Simulation summary

When H2 adsorbed on a full inhibitor layer of 2,2,6,6-tetramethyl-3,5-heptanedione (enol) (bound by Hthd + OH* → C11H19O2* + H2O; 1.4 per nm²) on a-SiO2 (4.1 OH/nm²) (cell footprint 1.45 nm², gas pressure set to 10 Pa) is calculated with transition-state theory on rev-vdW-DF2//r2SCAN+rVV10 (remark: r2SCAN+rVV10 missed its lab check on layers' densities and losses; one patch of a glass that a learned potential made; the reference surface relaxed to a lower form; the slab has a lower form), the log10 of the equilibrium fractional coverage by the intact molecule, ignoring reactions (250 °C) is -8.7.